Simulation summary

AlB2 (aluminium diboride), thin film exposing the (11-20) face, about 8 Å thick, with Mn for the outermost Al; PBEsol; density of states within about 0.2 eV of the Fermi level 0.326 states/eV per atom; spin polarisation near the Fermi level -9.55 %; largest spin moment on one atom 2.239 μB
MnZn [Pm-3m, #221]; PBEsol; density of states within about 0.2 eV of the Fermi level 0.517 states/eV per atom; mean Fermi velocity 3.066 10⁵ m/s; largest spin moment on one atom 2.766 μB; vs observed: Mn0.50Zn0.50 (alloy, β1, CsCl type, Pm-3m): ordered moment 3.4 μB (for Mn, canted, total Mn moment, neutron diffraction)
Zr3Al, (0001) film, about 10 Å thick, with Hf for the outermost Zr; LDA; density of states within about 0.2 eV of the Fermi level 1.454 states/eV per atom
CoFe, (010) film, about 10 Å thick ({110} on the underlying cubic axes), with Mn for the outermost Fe; PBEsol; density of states within about 0.2 eV of the Fermi level 0.968 states/eV per atom; spin polarisation near the Fermi level -43.78 %; largest spin moment on one atom 3.340 μB
hcp lutecium; WC; density of states within about 0.2 eV of the Fermi level 1.732 states/eV per atom; mean Fermi velocity 2.963 10⁵ m/s
(10-10) NiAs-type platinum monobismuthide surface [P63/mmc, #194], 7.6 Å film; PBEsol; density of states within about 0.2 eV of the Fermi level 0.753 states/eV per atom
(110) TiTaNb2C4 surface [P4mm, #99], 11.1 Å film; LDA; density of states within about 0.2 eV of the Fermi level 0.405 states/eV per atom
(110) TiNiCuZn surface [P4mm, #99], 8.6 Å film; PBE; density of states within about 0.2 eV of the Fermi level 0.765 states/eV per atom